1. Ti6V6N11 (C2/m, No. 12): r2SCAN meta-GGA (remark: the magnetic order is undecided) max. atomic moment 1.14 μ_B, μ_0M_s 0.10 T, abs((N_↑ − N_↓)/(N_↑ + N_↓)) at EF 0.00 %, energy change from FM to the most stable non-FM ordering -42 meV per magnetic atom
2. CuNi4Se5 (Pmmn): r2SCAN+rVV10 enthalpy of formation -0.30 eV per atom
3. ordered Ag3AuTe1.5S0.5 (C2, No. 5): r2SCAN+rVV10 bulk modulus B 56 GPa
4. BiFeInTe4 (P3m1, No. 156): r2SCAN+rVV10 net spin moment 0.00 μ_B/atom
5. Ni2Pd3(1 0 2) surface (P4/mmm, No. 123): r2SCAN meta-GGA E_vac − EF 4.66 eV
6. Zn3Mo2O9 (P21/m, No. 11): HSE06 hybrid DFT calculated electronic band gap 4.50 eV
7. ordered K0.5Li0.5O (Pmmn, No. 59): r2SCAN meta-GGA enthalpy of formation -1.28 eV per atom
8. ZnNiZrO5 (Cc, No. 9): r2SCAN+U calculated minimum direct energy gap 1.19 eV
9. Ti4Si (R-3m, No. 166): r2SCAN meta-GGA calculated electronic band gap 0.00 eV
10. FeS (P4/nmm): GGA-PBEsol enthalpy of formation -0.59 eV per atom [measured: FeS (troilite, α, P-62c): formation enthalpy = -23.9 kcal/mol, or -0.518 eV/atom]
11. TaCO4 (Cmmm, No. 65): r2SCAN+rVV10 V/N 15.1 Å³ per atom
12. NbPt3Si (Cmcm, No. 63): r2SCAN meta-GGA mass density 15.32 g/cm3, decomposition energy ΔEd (compound minus competing phases) 179 meV per atom, energy of cohesion 6.24 eV per atom, density of states at the Fermi level 0.48 per eV per atom
13. Nd2Pd2Pb (P4/mbm, No. 127): r2SCAN meta-GGA (remark: 4f moments left out) net spin moment 0.00 μ_B/atom
14. CuAsF5 (P-1, No. 2): r2SCAN+rVV10 max. atomic moment 0.73 μ_B, energy change from FM to the most stable non-FM ordering -26 meV per magnetic atom
15. WSb2Se5 (R3m): r2SCAN+rVV10 (remark: the magnetic order is undecided) max. atomic moment 0.21 μ_B, μ_0M_s 0.02 T, abs((N_↑ − N_↓)/(N_↑ + N_↓)) at EF 13 %, energy change from FM to the most stable non-FM ordering 0.0 meV per magnetic atom
16. SnNb2SbO7F (P21, No. 4): HSE06 hybrid DFT V/N 14.3 Å³ per atom
17. cation-ordered rock-salt trilithium niobate, element: Li: r2SCAN meta-GGA mean lithium binding energy at interstitial sites -0.22 eV, average lithium insertion voltage -0.22 V, volumetric swelling on lithium uptake 12.3 %, lithium atoms accommodated per host formula unit 1.5, ΔE vs. competing phases (Li-filled host) 141 meV per atom
18. SiP2N4S (P21, No. 4): r2SCAN meta-GGA enthalpy of formation -0.59 eV per atom
19. BiInTe2 (R-3m, No. 166): r2SCAN with spin-orbit coupling signed inversion gap at the r2SCAN level (positive if normal, negative if inverted) 0.59 eV
20. rubidium hexafluorogermanate (Rb2GeF6) (P4/mmm, No. 123): r2SCAN meta-GGA electronic dielectric permittivity εel (r2SCAN meta-GGA) 2.15
21. Pd5Ag2Si3 (P-1): r2SCAN meta-GGA V/N 14.9 Å³ per atom
22. MgRu2O8 (P1, No. 1): r2SCAN+rVV10 V/N 16.3 Å³ per atom
23. CaMgCoSnS4 (Pm, No. 6): r2SCAN meta-GGA V/N 22.3 Å³ per atom
24. In5C3 (P-3m1, No. 164): r2SCAN meta-GGA enthalpy of formation 0.86 eV per atom